Computed values

We ran DFT (PBE) on a Ni_Ti center in Sr2ZrTiO6 (I4/m, no. 87) (1 in every 4 substituted) and found that its substitutional energy is 7.92 eV.
We ran PET-MAD-S 1.6 (machine-learned potential) on a Sn_Hf center in rock-salt HfN (Fm-3m, no. 225) (1 in every 27 substituted) and found that its substitutional energy is 5.75 eV.
When an As_S center (next to 3 Cr) in WCrS2Se2 (P3m1, no. 156) (doped at 1 in 8, biaxially strained by -2% in the (0001) plane) is calculated with DFT (LDA) (remark: doubtful: it includes the strain energy of another functional's geometry), the substitutional energy is 1.68 eV.
When a Mg_Li center in NiCu2Li (P4/mmm, no. 123) (1 in every 8 substituted) is calculated with PET-OMat-S (machine-learned potential), the substitutional energy is -0.22 eV.
When Sn substituting for Cd in hcp Cd (P63/mmc) (under +2% of biaxial strain in the (0001) plane, 1 in 36) is calculated with DFT (PBEsol) (remark: doubtful: it includes the strain energy of another functional's geometry), the substitutional energy is 0.48 eV.
We ran DFT (PBE) on a P_C center (site 1 of 2) in 4H-SiC (1 in every 16 substituted) (remark: doubtful: it includes the strain energy of another functional's geometry) and found that its substitutional energy is 2.88 eV.
When N substituting for O (site 4 of 6) in Mg3GaAlO6 (R3m) (1 in 24) is calculated with revPBE+D3(BJ) (remark: doubtful: it includes the strain energy of another functional's geometry), the substitutional energy is 4.06 eV.
We ran r2SCAN+D3(BJ) on Ga substituting for Sn in ZrSnS4 (P3m1) (1 in 4) and found that its substitutional energy is 1.04 eV.
When a S_Se center in AgSnSe2 (R-3m, no. 166) (1 in every 14 substituted) is calculated with AM05 (remark: doubtful: it includes the strain energy of another functional's geometry), the substitutional energy is 0.11 eV.
When a Sb_Se center (site 2 of 3) in Hf2TaSe6 (P-3m1, no. 164) (1 in every 24 substituted) is calculated with rev-vdW-DF2 (remark: doubtful), the substitutional energy is 1.58 eV.
When a Sn_Al center in Ga3AlAs4 (P3m1, no. 156) (1 in every 4 substituted) is calculated with MACE-MPA-0 (machine-learned potential), the substitutional energy is 1.03 eV.
When C substituting for N (next to 3 Sn and 1 Zr) in Zr3Sn3N8 (R-3m) (1 in 16) is calculated with SevenNet-l3i5 (machine-learned potential), the substitutional energy is 2.31 eV.
We ran AM05 on Cd substituting for In in InGa2PAs2 (P3m1) (1 in 4) (remark: doubtful: it includes the strain energy of another functional's geometry) and found that its substitutional energy is 0.64 eV.
We ran DFT (PBEsol) on a N_O center (site 3 of 4) in ZnSiO3 (Imm2, no. 44) (1 in every 30 substituted) and found that its substitutional energy is 4.26 eV.
We ran PET-OMat-S (machine-learned potential) on an As_C center in Ti3C2F (P-4m2, no. 115) (1 in every 8 substituted) and found that its substitutional energy is 0.61 eV.
We ran PET-OMAD-S (machine-learned potential) on a Pb_In center (site 1 of 3) in In3Al2As4Sb (P1, no. 1) (1 in every 9 substituted) and found that its substitutional energy is 1.06 eV.
We ran DFT (PBEsol) on a Bi_Zr center in Zr2Ti3N5 (R-3m, no. 166) (1 in every 8 substituted) and found that its substitutional energy is 7.96 eV.
We ran DFT (PBE) on a Zn_Si center (next to 4 Co) in Co2NiSi6 (P-3m1, no. 164) (1 in every 24 substituted) (remark: doubtful) and found that its substitutional energy is 1.05 eV.
When S substituting for Cl in ZrCl3 (P63/mcm) (1 in 18) is calculated with rev-vdW-DF2, the substitutional energy is 0.27 eV.
When a Ta_Hf center in Hf2GeSiTe2 (P-4m2, no. 115) (1 in every 8 substituted) is calculated with DFT (PBE) (remark: doubtful: it includes the strain energy of another functional's geometry), the substitutional energy is 1.11 eV.
When a S_N center (site 3 of 5) in B6N5P (Cm, no. 8) (1 in every 15 substituted) is calculated with DFT (PBE), the substitutional energy is 5.59 eV.
When a Ti_Hf center (next to 6 C) in Hf4C3N (Pm-3m, no. 221) (1 in every 16 substituted) is calculated with DFT (PBE), the substitutional energy is 0.43 eV.
We ran LAK on Cl substituting for S (site 3 of 3) in WMo3S3Se5 (P3m1) (1 in 9) (remark: doubtful: it includes the strain energy of another functional's geometry) and found that its substitutional energy is 0.92 eV.
We ran DFT (LDA) on an As_P center in cubic TiP2O7 (Pa-3, no. 205) (1 in every 8 substituted) (remark: doubtful: it includes the strain energy of another functional's geometry) and found that its substitutional energy is 4.69 eV.
We ran DFT (PBEsol) on a La_Mg center in MgZn2O3 (P21, no. 4) (1 in every 4 substituted) (remark: doubtful: it includes the strain energy of another functional's geometry) and found that its substitutional energy is 0.25 eV.
We ran PBE+D3(BJ) on a Br_Se center (site 1 of 4) in In3GaSe4 (P3m1, no. 156) (1 in every 16 substituted) (remark: doubtful) and found that its substitutional energy is 0.30 eV.
We ran RPBE on a C_O center in Zr4Pd2O (Fd-3m, no. 227) (1 in every 4 substituted) (remark: doubtful: it includes the strain energy of another functional's geometry) and found that its substitutional energy is 2.83 eV.
We ran DFT (PBE) on a P_S center (site 1 of 4) in Cd3Zn3S4Se2 (P3m1, no. 156) (1 in every 12 substituted) and found that its substitutional energy is 2.24 eV.
We ran PBE+D4 on a Sb_As center in CuPt-ordered Ga2PAs (1 in every 7 substituted) (remark: doubtful: it includes the strain energy of another functional's geometry) and found that its substitutional energy is 0.74 eV.
When a Na_Li center (3-fold site) in Li2CdZnF6 (R3, no. 146) (1 in every 8 substituted) is calculated with PET-OMAD-S (machine-learned potential), the substitutional energy is 0.65 eV.
When Mg substituting for Ga in Ga (Cmce) (1 in 32) is calculated with MACE-MPA-0 (machine-learned potential), the substitutional energy is -0.04 eV.
We ran optB88-vdW on a Cu_Au center (next to 6 Ga and 3 Zn) in AuZnGa (P31m, no. 157) (1 in every 9 substituted) (remark: doubtful: it includes the strain energy of another functional's geometry) and found that its substitutional energy is 0.35 eV.